{"compound": "ordered Mg₀.₇₅Cd₀.₂₅Se", "space_group": "#215", "system": "As substitutional on Se, 1 in every 16 substituted", "method": "HSE06", "remark": "doubtful: a missing or small moment may come from starting with too little spin, or none", "energy of substitution [eV]": 3.3}
{"compound": "La2ZnCrO6", "space_group": "R-3", "system": "(11-20) surface, 11.1 Å film", "method": "HLE16", "net magnetic moment μ [μB per atom]": 0.2}
{"compound": "Ti3WNi2", "space_group": "P4/mmm", "system": "(110) surface, 6.6 Å film", "method": "HSE06", "vacuum work function [eV]": 4.3}
{"compound": "IrMoO5", "space_group": "Amm2", "system": "Al substituting for Ir, 1 in 4", "method": "PBEsol", "energy of substitution [eV]": -5.4}